DFT results

r2SCAN meta-GGA predicts that Cr₃CN₂ [P4/mmm] has a volume of 9.8 Å³/atom. r2SCAN meta-GGA predicts that LiMg2GeP3 [Cc] has a volume of 20.6 Å³/atom.